Computed values

crystal & symmetry & system & functional & remark & result \\
\hline
amorphous SiO$_{2}$ with 4.1×10¹⁴ OH/cm² & - & reaction AlMe3 → AlC2H6* + CH3* (AlMe3 = trimethylaluminium), surface cell area 1.45 nm² & rev-vdW-DF2//r2SCAN+rVV10 & r2SCAN+rVV10 missed its lab check on barriers; one patch of a glass that a learned potential made; the slab has a lower form & barrier height measured from the adsorbed state 2.69 eV; ΔE$_{TS}$ (vs. separated reactants) 1.74 eV \\
Hf$_{0.5}$Zr$_{0.5}$O$_{2}$ (polar orthorhombic, Pca2_1) co-doped with Gd on 12.5% and Si on 6.25% of cation sites, with charge-compensating vacancies on 3.12% of the O sublattice & - & σ = 0, Hf$_{13}$Zr$_{13}$Gd$_{4}$Si$_{2}$O$_{62}$ SQS (one configuration), homogeneous P reversal through Pbcm, O anions traversing the metal planes & HSE06 on r2SCAN+rVV10 geometries & a more distorted form of the stress-free polar phase is lower; 4f levels left out & calculated band-gap energy (at the transition state) 5.02 eV \\
T-phase (P42/nmc) ZrO$_{2}$ (112) film with 8 layers of metal ions and vacuum on both sides & - & planes indexed in a 3.6 × 3.6 × 5.2 Å lattice, strained by -1.5% along both in-plane axes, bare surfaces & HSE06 on r2SCAN+rVV10 geometries & not checked against measurements & specific surface energy (mean of both faces, relative to the equally strained crystal) 1.54 J m⁻²; relative energy (unstrained monoclinic P21/c bulk taken as zero) 538.5 meV per cation; energy of the equally strained parent crystal relative to the unstrained bulk monoclinic (P21/c) phase 106.5 meV per cation; absolute vacuum-level difference between the two surfaces 0.00 eV \\
formation of [Cr(HO$_{2}$)$_{2}$(H$_{2}$O)$_{4}$]⁺ from [Cr(HO$_{2}$)(H$_{2}$O)$_{5}$]²⁺ and HO$_{2}$⁻ with release of H$_{2}$O in aqueous solution & - & ligand, in any protonation state: peroxide & PBE0-D3(BJ)/SMD//B3LYP-D4 with no outer waters & the same calculation in ωB97M-V/SMD missed its lab check; the method's mean absolute error on like measurements is 8.8 log units & log10 K$_{assoc}$ at T = 25 °C 19.1 \\
amorphous Al2O3 with 7.2 OH per nm² & - & reaction O-[C10H23Si]* + MoCl5 → O-MoCl4* + [C10H23Si]Cl at a full inhibitor layer of (dimethylamino)dimethyl(octyl)silane (bound by SiMe2(nOct)(NMe2) + H* → SiC10H23* + C2H7N; 2.7 per nm²), less one molecule per cell,, 1.11 nm² cell & r2SCAN+rVV10 & an unconfirmed saddle; energies may be too low, as the slab itself rearranged; one patch of a glass that a learned potential made; the slab has a lower form & TS bond length of the reacting Si–Cl pair 2.56 Å; TS bond length of the reacting Mo–O pair 1.95 Å; TS bond length of the reacting Si–O pair 2.04 Å; TS bond length of the reacting Mo–Cl pair 2.44 Å \\
bare Mo(110) & - & bis(ethylbenzene)molybdenum adsorbed on a full inhibitor layer of (dimethylamino)trimethylsilane (bound by SiMe3(NMe2) → SiC5H14N* + ½ H2; 2.0 per nm²), less one molecule per cell,, 1.54 nm² cell & rev-vdW-DF2//r2SCAN+rVV10 & not checked against measurements; a structure isn't fully relaxed & non-dissociative adsorption energy (negative if bound) -2.81 eV \\
dissociation step *SiF(CH$_{3}$)$_{2}$ → *SiFCH$_{3}$ + *CH$_{3}$ on the (111) facet of Ir & - & - & harmonic transition-state theory on r2SCAN+rVV10//rev-vdW-DF2 & the same calculation in rev-vdW-DF2 missed its lab check on barriers & log10(k$_{f}$/s⁻¹) at 200 °C 10.0; log10(k$_{f}$/s⁻¹) at 300 °C 10.4; log10(k$_{f}$/s⁻¹) at 400 °C 10.6; log10 of the reverse rate constant in s⁻¹ at 300 °C, per site at unit coverages 5.0 \\
β-Si$_{3}$N$_{4}$(0001) surface terminated with 6.0 OH nm⁻² and 6.0 NH nm⁻² & - & full inhibitor layer of trimethoxy(propyl)silane (bound by Si(nPr)(OMe)3 + H* → SiC5H13O2* + CH4O), supercell area 1.50 nm², surface density 2.0 molecules per nm² & optB88-vdW//r2SCAN+rVV10 & r2SCAN+rVV10 missed its lab check on layers' densities and losses; the slab has a lower form; this layer may not form & reaction energy per molecule, averaged over the layer -1.01 eV; ΔE for re-adding the most weakly bound molecule to the layer -1.24 eV \\
Mg replacing Al in amorphous Al$_{2}$O$_{3}$ between molybdenum (110) electrodes & - & distance 2.9 Å to the electrode's outermost atomic plane, interface 1, bonds to 4 O, 8.9×10¹³ cm⁻² & r2SCAN & one site in one model; includes another atom's leaving its site; includes a wider rearrangement of the stack; another form of the defect shifts it differently; only its sign was checked against measurements & change in electron barrier height, ΔΦ$_{B}$,n (positive = higher EWF) -0.17 eV \\
O-site N in amorphous In-Zn mixed oxide ([In]:[Zn] = 1:1) & - & replacing O that was bonded to In at 2.10, 2.14, 2.17 and 2.18 Å, Fermi energy at the conduction band edge, with respect to ½N$_{2}$ and ½O$_{2}$ & HSE06 & a learned potential made the glass; not checked against measurements, and a related check on crystals missed; one site in one model & formation energy of the defect in the +1 charge state 4.98 eV; formation energy of the defect in the -1 charge state 4.06 eV \\
low-density amorphous InGaZnO$_{4}$ (5.53 g/cm³) & - & O atom (bonded to 2 In and 1 Zn; 2.87 Å from the defect) at an O vacancy holding one H (charge +1; as H on metal; the missing O was bonded to 2 In and 1 Zn; nearest metals In at 2.1 Å, In at 2.1 Å, Zn at 2.7 Å, Zn at 3.6 Å and Zn at 3.6 Å) & r2SCAN & such values missed their lab check; a learned potential made the glass & nuclear quadrupole coupling constant C_Q of ¹⁷O 4.16 MHz; η$_{Q}$ 0.76 \\
TiN(100) (clean surface) & - & reaction [C2H5O]* + MoOCl4 → Cl* + [C2H5O]MoOCl3 at a full inhibitor layer of ethanol (bound by EtOH → C2H5O* + ½ H2; 6.7 per nm²), surface cell area 1.78 nm² & r2SCAN+rVV10 & not checked against measurements & reaction energy from the separated reactants to the separated products -0.51 eV \\
bixbyite indium(III) oxide & - & interstitial zinc (Zn$_{\mathrm{i}}$), defect charge +2, carrier-phonon scattering not included & HSE06 (partly with r2SCAN force constants) + T-matrix and Boltzmann transport & the same calculation in r2SCAN missed its lab check on dopants that give free carriers; the defect's scattering is probably a little low & defect concentration for a 10% reduction in lattice thermal conductivity at 300 K 1.7e+19 per cm³; defect concentration for a 50% reduction in lattice thermal conductivity at 300 K 3.5e+20 per cm³ \\
RuH(PF2)2(PF3)2 adsorbed on Ru(0001) & - & - & RPBE//rev-vdW-DF2 & the same calculation in rev-vdW-DF2 missed its lab check; a bond is so stretched that an adsorbate may be little more than its pieces; some starts fell apart, so it may be short-lived & ΔE$_{form}$ (ref. Ru(s), HF(g), PH$_{3}$(g), H$_{2}$(g)) -7.26 eV \\
amorphous In-Ga-Zn oxide (In:Ga:Zn = 3:1:2) & - & O atom (neighbours Zn at 1.90 Å (which has 4 O), In at 2.05 Å (5 O), In at 2.06 Å (6 O)), defect-free, quenched sample 1, 1 eV broadening, energy scale calibrated to ZnO's measured peak & LAK with a full core hole on r2SCAN geometries & such values missed their lab check; a learned potential made the glass & O K-edge absorption threshold (taken at a cross-section of 0.25 Mb) 531.60 eV; centroid energy of the O K-edge absorption spectrum between 528 and 548 eV 538.40 eV; energy position of peak 1 of 4 in the O K-edge X-ray absorption near-edge structure 533.6 eV; photon energy of O K-edge absorption peak 2 of 4 537.3 eV; E$_{peak}$ (O K-edge absorption, peak 3 of 4) 539.4 eV; O K-edge XAS peak position (4th of 4 peaks) 544.5 eV \\
AlHCl(a) → AlH(a) + Cl(a) on the Ni(111) facet & - & - & optB88-vdW//rev-vdW-DF2 & this method puts whole depositions too far uphill & ΔE$_{r}$ (each adsorbed species calculated separately) -0.15 eV \\
fluorinated beta-Ga$_{2}$O$_{3}$(010), 11.6 F/nm² & - & reaction Ga* + 3 F* + 2 pyridine(g) → Ga vacancy + GaF3(py)2(g) (py = pyridine) at a top Ga atom (originally bonded to 3 F and 2 O), 1.37 nm² supercell & rev-vdW-DF2//r2SCAN+rVV10 & not checked against measurements; the surface is metastable, as it has a lower form & overall reaction energy, normalized per atom removed 1.52 eV \\
zinc-doped ZrO$_{2}$ in the polar Pca2_1 phase, Zn on 3.12% of cation sites with compensating V_O on 1.56% of O sites & - & (001) film, equibiaxial strain -2%, one SQS realization, cell contents Zr$_{31}$ZnO$_{63}$ & r2SCAN+rVV10 & - & effective coordination number of zinc 5.1; mean bond distance of Zn to its bonded neighbours 2.087 Å; effective coordination number of zirconium 6.7; mean bond distance of Zr to its bonded neighbours 2.128 Å; effective coordination number of oxygen 3.4; mean bond distance of O to its bonded neighbours 2.125 Å \\
W & Pm-3n & neutral W vacancy & PBEsol on r2SCAN geometries & not checked against measurements & formation energy 3.75 eV \\
cubic nickel monoaluminide (NiAl) & Pm$\bar{3}$m & substrate-free layer, 1.07 nm thick, parallel to the (111) plane, thickness 13 atomic layers, two Al-terminated surfaces, plus an ordered top-side N adlayer, areal density 7.1 at./nm² & RPBE on rescaled r2SCAN geometries & not checked against measurements & nitrogen adsorption energy ΔE$_{ads}$ per adatom (referenced to ½ N$_{2}$, negative if favorable, without zero-point correction) 0.22 eV \\
rock-salt hafnium monocarbide & Fm$\bar{3}$m & - & r2SCAN+rVV10//rev-vdW-DF2 & not checked against measurements & enthalpy of formation at 298 K (harmonic approximation) -1.150 eV per atom \\
a-In–Ga–Zn–O with cation ratio In:Ga:Zn = 1:1:2 & - & In atom (bonded to 6 O; 3.41 Å from the defect) at interstitial H (charge -1; as a hydroxyl; nearest metals Zn at 2.3 Å, In at 2.5 Å, In at 2.8 Å, Zn at 2.8 Å and Ga at 3.1 Å) & r2SCAN & such values missed their lab check, which had only other elements; a learned potential made the glass; it may ionize in a larger cell; metals trap two of the electrons, and in HSE06 such forms are almost never as stable as charge +1; includes a lasting rearrangement of the glass & quadrupole coupling constant C_Q of ¹¹⁵In 146 MHz; η$_{Q}$ 0.63 \\
4H-silicon carbide & - & barium replacing silicon (BaSi), 4H, Si(k) site, q = -2, defect concentration 1×10²⁰ cm⁻³, free-carrier scattering neglected, directionally averaged & r2SCAN + T-matrix and Boltzmann transport & this method missed its lab check on dopants that give free carriers & κ$_{L}$ (300 K, defect mass perturbation only) 160 W m-1 K-1 \\
atomic N adsorbed on a free sheet of graphene & - & 0.77 adsorbates per nm² & RPBE-D3//r2SCAN+rVV10 & not checked against measurements & E$_{ad}$ (negative values indicate attraction to the surface) -0.60 eV; E$_{ads}$ (vs. ½ N$_{2}$) 4.46 eV \\